{"formula": "SrZrSe3", "sg": "#62", "case": "+1% strain along [001], no Poisson relaxation", "xc": "HSE06", "calculated bandgap [eV]": 0.93}
{"formula": "Ca2N2I", "sg": "#15", "xc": "HSE06", "calculated bandgap [eV]": 0.00}
{"formula": "PbMg4SSe4", "sg": "#160", "xc": "HSE06", "calculated bandgap [eV]": 1.94}
{"formula": "Gd4BiSbO4", "sg": "#123", "xc": "HISS", "calculated bandgap [eV]": 0.00}